compound, space group, case, method, remark, lowest value of q among the stable charge states [e]
rock-salt PbSe, Fm-3m, interstitial As, DD-RSH-CAM, a lower state may be missing; a further charge may be stable; this method missed its lab check, -1
ordered Sc0.125Al0.875N, "Cm, no. 8", "Pd interstitial, alloy with an ordered atomic arrangement", r2SCAN with HSE06 band edges, a lower state may be missing; a charge may not be stable; a further charge may be stable, -2
α-GeTe, R3m, interstitial Au, DFT-HSE06, a lower state may be missing; this method missed its lab check, -1
BiSbTe3, "P2/m, no. 10", "Sn substituting for Te, ordered alloy, 2n, first shell of 1 Sb plus 2 Bi averaging 3.04 Å", DD-RSH-CAM, a further charge may be stable; this method missed its lab check, -2
Al7BN8, "Cm, no. 8", "Pb substituting for Al, ordered-alloy cell, site 4b, N coordination number 4, mean interatomic distance to these N atoms 1.90 Å", DFT-HSE06, a charge may not be stable; the carriers may be the host's own; a further charge may be stable; this method missed its lab check, -3
ordered In0.5Al0.5P, "P-4m2, no. 115", Si substituting for P, DFT-HSE06, not checked against measurements, -1
ordered AlSb0.125As0.875, "F-43m, no. 216", "Mo substituting for Al, ordered alloy, 16e Wyckoff site, mixed As3Sb1 coordination shell, average bond length 2.49 Å", DFT-HSE06, a charge may not be stable, -1
cubic boron arsenide, -, Au substituting for B, DD-RSH-CAM, a charge may not be stable, -2